According to rev-vdW-DF2, *CH2CC(O)CCHCHC → *CHCC(O)CCHCHC + *H over Ir(111) (remark: this method missed its lab check) has an Ea from the adsorbed reactant of 0.45 eV.

According to r²SCAN+rVV10//rev-vdW-DF2, the reaction SiC* → C* + Si* on Ru/Si-terminated CsCl-type RuSi(110) (remark: the same calculation in rev-vdW-DF2 missed its lab check) has an Ea from the adsorbed reactant of 0.53 eV.

At the RPBE//rev-vdW-DF2 level, CH3C* dissociation into CH3* and C* on Ni(111) shows an Ea from the adsorbed reactant of 2.12 eV.

According to RPBE//rev-vdW-DF2, the reaction AlH(acac)* → Al(acac)* + H* on Al-terminated RuAl(100) (acac: acetylacetonate) has an Ea from the adsorbed reactant of 1.21 eV.